ZnAg2Sr(11-20) slab (space group R3m, rhombohedral), 9.1-Å-thick slab; LDA; density of states within about 0.2 eV of the Fermi level 0.380 states/eV per atom
MnAl5 (space group P-62m), (10-10) surface, 16.2 Å film; LDA; work function 3.94 eV
Ge5Si (space group C2/m), (110) surface, 7.6 Å film, hydrogen-capped; r2SCAN; calculated band gap 2.06 eV
IrZrBa (space group P4/nmm, tetragonal), neutral vacancy on the barium sublattice, supercell size: 24 atoms; HSE06; density of states within about 0.4 eV of the Fermi level 0.713 states/eV per atom
Ba2Ir2BGe2 (space group C2/m), (010) surface, 10.7 Å film; HSE12s; work function 3.47 eV
Cd2SeTe (space group Pm, monoclinic); HSE12; calculated widest gap near the Fermi level 1.372 eV; calculated gap between filled and empty levels 1.372 eV
orthorhombic perovskite GaYO3; DD-r2SCANH; calculated widest gap near the Fermi level 6.956 eV; calculated gap between filled and empty levels 6.956 eV
Ca5BaAs6 (space group Amm2, orthorhombic); r2SCAN; volume 28.2 Å³/atom
Ba3NF3(010) slab (space group P21/m, monoclinic), 10.0-Å-thick slab; PBEsol; electron affinity 1.23 eV
Sn2AgSb3 (space group Cc, monoclinic), neutral vacancy on the tin sublattice (site 1 of 2), supercell size: 36 atoms; LDA (remark: doubtful: a label or description may not fit the structure that was computed); density of states within about 0.4 eV of the Fermi level 0.247 states/eV per atom
Fe3NbLi4O12 (space group P2, monoclinic), cobalt substitutional on iron (site 2 of 3), 1 out of 6; HSEsol (remark: not the ground state; doubtful); calculated widest gap near the Fermi level 1.054 eV
NiSe (space group R-3m, rhombohedral), copper substitutional on nickel, 1 out of 14; LDA (remark: doubtful: it includes the strain energy of another functional's geometry); substitution energy 0.40 eV
Ta2Sr3O7 (space group I4/mmm, tetragonal), niobium substitutional on tantalum, 1 out of 4; HSE06; substitution energy 0.01 eV
GaIn3Se3S, free-standing 2D crystal; PBEsol; electron affinity 4.38 eV
Ta4Se3S5 (space group Cm, monoclinic); rev-vdW-DF2; density of states within about 0.4 eV of the Fermi level 0.493 states/eV per atom
SnScZr5Mg (space group Amm2, orthorhombic); r2SCAN; bulk modulus 88 GPa
K2Fr4ICl5 (space group P-3m1, trigonal); r2SCAN; volume 42.8 Å³/atom
TiTaNiAl5 (space group P4/mmm); PBEsol; density of states within about 0.4 eV of the Fermi level 0.747 states/eV per atom; spin polarisation near the Fermi level 2.60 %; largest spin moment on one atom 0.396 μB
ZnCu6Au5 (space group Immm, orthorhombic), gallium substitutional on gold (site 2 of 3), 1 out of 15; r2SCAN; lattice constant a 3.908 Å; lattice constant b 7.391 Å; lattice constant c 11.79 Å; mean distance from the doped site to its 12 nearest neighbours 2.694 Å; change in volume per atom -0.433 %
Ga2Mn2Si(0001) slab (space group P-3m1, trigonal), 10.0-Å-thick slab; r2SCAN; density of states within about 0.2 eV of the Fermi level 0.527 states/eV per atom; spin polarisation near the Fermi level -52.66 %; largest spin moment on one atom 3.448 μB
In8IrCo3 (space group P422, tetragonal); PBEsol; density of states within about 0.4 eV of the Fermi level 0.704 states/eV per atom; energy of mixing from IrIn2 and CoIn2 in the I4/mcm structure 3.702 meV/atom
PtLa8As3Te4 (space group R-3m, rhombohedral), bromine substitutional on tellurium (site 1 of 2), 1 out of 8; BEEF-vdW; density of states within about 0.4 eV of the Fermi level 0.715 states/eV per atom
SnAlNi (space group F-43m, cubic), neutral vacancy on the tin sublattice, supercell size: 24 atoms, reference: pure elements; PET-OMat-S (machine-learned potential); defect formation energy 2.51 eV
Ta2ZnO6 (space group P42/mnm, tetragonal), carbon substitutional on oxygen (site 1 of 2), 8.33% C doping; PBEsol (remark: doubtful); calculated widest gap near the Fermi level 0.500 eV; vs measured: undoped Ta2ZnO6 (Pbcn): band gap = 4.36 eV